At the LDA on PBEsol geometries level, randomly placed F atoms on C sites in TaC (Fm-3m) (12.0 per 100 lattice sites, or 24% of the C sites) (remark: the lattice partly rebuilt itself on relaxing) shows an electronic density of states at the Fermi energy, N(E_F) of 0.34 states/(eV atom). According to DFT-r2SCAN, a free-standing 1.19 nm thick (101) film of MoSi2 (I4/mmm) (12 atomic layers, both faces Si-terminated and cut 0.99 Å above the next Mo layer, with 7.4 N atoms/nm² adsorbed in an ordered layer on the top face) (remark: partly reconstructed from the ideal cut) has a DOS at E_F per conductor atom of 0.397 states/(eV atom). At the LDA on PBEsol geometries level, randomly distributed substitutional Mo on Sc sites in cubic Al₃Sc (Pm-3m, No. 221) (c = 2.9/100 per lattice site, or 12% relative to Sc sites only) shows an electronic density of states at the Fermi energy, N(E_F) of 0.36 states/(eV atom). At the r2SCAN on PBEsol geometries level, randomly distributed substitutional Sn on Ta sites in cubic Ta (Im-3m, No. 229) (N_defects/N_sites = 6.0/100) shows an electronic density of states at the Fermi energy, N(E_F) of 1.0 states/(eV atom). At the DFT-PBEsol level, oxygen atoms inserted at random interstitial positions in cubic CoAl (Pm-3m, No. 221) (2.8 defects per 100 lattice sites, initialized ferromagnetically) (remark: the interstitials may not be on their most stable site) shows an electronic density of states at the Fermi energy, N(E_F) of 0.39 states/(eV atom). According to r2SCAN on PBEsol geometries, randomly distributed substitutional Ag on Ir sites in cubic Ir (Fm-3m, No. 225) (N_defects/N_sites = 5.8/100) has an electronic density of states at the Fermi energy, N(E_F) of 0.88 states/(eV atom). At the RPBE on rescaled r2SCAN geometries level, a free-standing [110] nanowire (d = 1.14 nm) of tetragonal TiAl (P4/mmm, No. 123) (indices of the four-atom cell, 18 atoms per repeat, Al₉Ti₉) shows an electronic density of states at the Fermi energy, N(E_F) of 0.703 states/(eV atom). At the LDA on PBEsol geometries level, atomic site-swapping disorder in hexagonal Sc₂Al (P6₃/mmc, No. 194) (chemical long-range order 0.76 on a scale from 0 for random to 1 for ordered) shows an electronic density of states at the Fermi energy, N(E_F) of 1.2 states/(eV atom) and a total energy per atom referenced to the perfect lattice of 0.071 eV/atom. At the RPBE on rescaled r2SCAN geometries level, a free-standing 1.13 nm thick (112) film of NbAs (I41md) (10 atomic layers, unlike faces with the top one Nb-terminated, with 3.2 F atoms/nm² adsorbed in an ordered layer on the top face) (remark: functionals differ widely on its moments) shows a DOS at E_F per conductor atom of 0.622 states/(eV atom). At the LDA on PBEsol geometries level, randomly distributed substitutional Ta on Al sites in tetragonal CuAl₂ (I4/mcm, No. 140) (c = 6.2/100 per lattice site, or 9% relative to Al sites only) shows an electronic density of states at the Fermi energy, N(E_F) of 0.38 states/(eV atom). At the LDA on PBEsol geometries level, randomly placed Hf atoms on Cu sites in Cu (Fm-3m) (2.9 per 100 lattice sites) shows an electronic density of states at the Fermi energy, N(E_F) of 0.33 states/(eV atom). At the DFT-r2SCAN level, a suspended (100)-oriented film, 0.72 nm in thickness, of tetragonal Ta₂Si (I4/mcm, No. 140) (7-layer slab, Si-terminated on both sides) shows an electronic density of states at the Fermi energy, N(E_F) of 0.671 states/(eV atom).